Computed values

Ge₃PbTe₄ (#8); PET-OMat-S (machine-learned potential); atomic volume 30 Å^3/atom
CoPt₂ (#139), +2% biaxial strain in the (001) plane, other dimensions held; DFT (LDA); magnetic moment per atom 0.9 μB/atom
GdHS (#129), at 2 GPa; DFT-PBEsol; theoretical bandgap energy 0.0 eV
Bi₂O₇Sr₂ (#12), on the lattice of Ba2Bi2O7; DFT-r2SCAN; threshold energy for strong absorption (10 per micrometer) 1.899 eV; reflectivity R(λ = 589 nm) 19.58 %; 589 nm refractive index 2.264; optical constant k at λ = 589 nm 0.779; 193 nm refractive index 1.778; optical constant k at λ = 193 nm 0.306